Computed values

formula, space group, theory, net magnetic moment [μB per atom]
YBiO2(TeO3), Cm, r2SCANh, 0.00